Calculations on monoclinic Cr-Rh-Pt-Pd compound CrRhPtPd (space group Pm, No. 6) with HSE06 hybrid DFT yield a DOS within ~0.4 eV of EF of 0.535 states/eV per atom and a highest spin moment of any atom of 3.205 μ_B.

Calculations on substitutional Zr on the U site in tetragonal uranium iron carbide (UFeC2) (space group P4/nmm, No. 129) (1/8 substitution) with HSEsol yield a DOS within ~0.4 eV of EF of 0.405 states/eV per atom.

Calculations on neutral antisite Sb on the Os sublattice in BaOs4Sb12 skutterudite (supercell size: 34 atoms) with BEEF-vdW yield a DOS within ~0.4 eV of EF of 0.278 states/eV per atom.

Calculations on substitutional Y on the Ba site in orthorhombic barium platinum gallium antimonide (Ba2Pt4Ga3Sb) (space group C222, No. 21) (1/6 substitution) with HSE06 hybrid DFT yield a DOS within ~0.4 eV of EF of 0.316 states/eV per atom.

Calculations on substitutional Bi on the Ag site in tetragonal Ti-Ag compound Ti2Ag (space group I4/mmm, No. 139) (1/9 substitution) with rev-vdW-DF2 yield a DOS within ~0.4 eV of EF of 0.913 states/eV per atom.

With LAK, we obtain for substitutional Au on the Pd site in tetragonal lanthanum palladium silver antimonide (La2PdAgSb4) (space group P-4m2, No. 115) (1/4 substitution) a DOS within ~0.4 eV of EF of 0.455 states/eV per atom.

Calculations on As substituting for P (4-fold site) in LaCu4P3 (space group P4/mmm) (1 in 12) with OFR2 yield a DOS within ~0.4 eV of EF of 0.363 states/eV per atom.

With HSE06 hybrid DFT, we obtain for substitutional Mn on the Bi site (site 1 of 2) in monoclinic BaBiO3 (space group C2/m, No. 12) (1/6 substitution) a DOS within ~0.4 eV of EF of 0.099 states/eV per atom, a spin polarisation of the electronic states near the Fermi level of -16.69 %, a total magnetization of the cell of 3.497 μ_B and a highest spin moment of any atom of 3.040 μ_B.

With r2SCAN+SOC, we obtain for substitutional Nb on the W site (site 3 of 4) in orthorhombic tungsten titanium molybdenum silicide (W2TiMoSi4) (space group Pmm2, No. 25) (1/8 substitution) a DOS within ~0.4 eV of EF of 0.453 states/eV per atom.

Calculations on tetragonal In8P3Sb5 (space group P4mm, No. 99) with r2SCAN+SOC yield a DOS within ~0.4 eV of EF of 0.372 states/eV per atom.

With r2SCAN meta-GGA, we obtain for Mg substituting for Zn (site 1 of 2) in Au8AgZn5 (space group I-4) (1 in 10) a DOS within ~0.4 eV of EF of 0.268 states/eV per atom.

Calculations on substitutional Ge on the Al site in tetragonal Ta-Ru-Al compound Ta3Ru4Al (space group P4/mmm, No. 123) (1/4 substitution) with DFT (PBEsol) yield a DOS within ~0.4 eV of EF of 0.612 states/eV per atom.

With r2SCAN meta-GGA, we obtain for substitutional Si on the Fe site in D019 Fe3Ga (1/18 substitution) a DOS within ~0.4 eV of EF of 0.576 states/eV per atom, a spin polarisation of the electronic states near the Fermi level of -37.88 %, a total magnetization of the cell of 42.54 μ_B and a highest spin moment of any atom of 2.708 μ_B.

With r2SCAN meta-GGA, we obtain for substitutional Sn on the Al site in monoclinic Ti-Al compound Ti4Al (space group C2/c, No. 15) (1/6 substitution) (remark: doubtful: the average over energy may be far from the value at the Fermi level itself, and can even change the other way) a DOS within ~0.4 eV of EF of 1.180 states/eV per atom.

Calculations on Ag substituting for Ni in Ni2AuSn4 (space group R-3m) (1 in 8) with AM05 yield a DOS within ~0.4 eV of EF of 0.392 states/eV per atom.

With HISS, we obtain for a neutral missing Si atom in tetragonal Pt2Ni2GeSi (space group P4mm, No. 99) (supercell size: 24 atoms) a DOS within ~0.4 eV of EF of 0.272 states/eV per atom.